DFT results

| crystal | symmetry | functional | N(E) within ~0.4 eV of E$_{F}$ [states/eV per atom] | spin polarisation in the vicinity of the Fermi level [%] | largest atomic spin magnetic moment [μ_B] |
|---|---|---|---|---|---|
| monoclinic YCo$_{4}$Ni$_{8}$ | #12 | HISS | 0.187 | 14.92 | 2.165 |